Simulation summary

Calculations on B4CoFeNi6 [Amm2, no. 38] (at a pressure of 12 GPa) with SCAN yield a total magnetic moment per atom of 0.36 μ_B/atom.
Calculations on As2Ba3Cr2O5Sc2 [I4/mmm, no. 139] ((100)-plane biaxial strain: -2%) with DFT (PBEsol) yield a DOS near EF (about ±0.4 eV) of 0.283 states/eV per atom, a highest spin magnetic moment among all atomic sites of 2.573 Bohr magnetons, an E(ε) − E(0) of 6.083 meV/atom and an average in-plane stress (tensile positive) of -2.868 GPa.
Calculations on Al3Cu2 [P-3m1, no. 164] ((10-10) in-plane biaxial strain of +1.6%, no out-of-plane cell relaxation) with PBEsol+D3 yield a DOS near EF (about ±0.2 eV) of 0.283 states/eV per atom.
With MACE-MPA-0 (machine-learned potential), we obtain for AlNi4Pt3 [Pmm2, no. 25] (remark: without LO-TO splitting) a top zone-centre optical mode of 276 cm-1.
Calculations on Zr2GePTe2 [P-4m2] (on the lattice of Zr2GeAsTe2) with r2SCAN+D3(BJ) yield a reflectivity R(λ = 589 nm) of 48.00 %, a refractive index n (λ = 589 nm) of 4.021, an extinction coefficient at 589 nm of 2.391, a refractive index n (λ = 193 nm) of 1.509 and an extinction coefficient at 193 nm of 2.535.
Calculations on Ag5PdAl9 [R3] (+3.6% biaxial strain in the (10-10) plane) with PET-OMat-S (machine-learned potential) yield an E(ε) − E(0) of 16.66 meV/atom and an average in-plane stress (tensile positive) of 3.904 GPa.
With DFT (r2SCAN), we obtain for BeHgP [P6_3/mmc, no. 194] (with the lattice vectors of NaBeP) a DOS near EF (about ±0.2 eV) of 0.278 states/eV per atom.
Calculations on FePPd [P4/nmm, no. 129] with PBEsol+DMFT yield a largest long-lived d-shell local moment in the paramagnetic state of 0.579 Bohr magnetons, a maximum short-time (τ = 0) d-shell moment of 1.758 Bohr magnetons and a quasiparticle mass enhancement 1/Z of 1.589.
With DFT (PBEsol), we obtain for Cs2I4O2U [C2/m, no. 12] (remark: doubtful) a me* of 4.88 m_0.
With DFT (r2SCAN), we obtain for Ba2OTe [P4/nmm, no. 129] a me* of 0.39 m_0.
With mBEEF, we obtain for In2Au2Sn3 [I4/mmm] (remark: doubtful: it includes the strain energy of another functional's geometry) an enthalpy of formation of -0.01 eV/atom.
Calculations on SrTaNO2 [P4mm] with TASK yield a directionally averaged hole effective mass (harmonic mean) of 0.500 m_0.